Calculated properties

The (10-1) surface of Hf2Ta4Rh5Ir2Sb7 (P1) was studied in r2SCAN (remark: may be polar), where its E_surf equals 1.75 J m⁻².
A (001)-oriented surface of Al₅LiSb₄Te₂ (C2) was studied in r2SCAN+rVV10, where its E_surf equals 0.62 J m⁻².
The (100) surface of Cd2Be3Se4S (P1) was studied in r2SCAN+rVV10, where its E_surf equals 0.51 J m⁻².
A (110)-oriented surface of CuSeO₄ (copper(II) selenate) (Pnma) was studied in r2SCAN+U+rVV10, where its E_surf equals 0.66 J m⁻².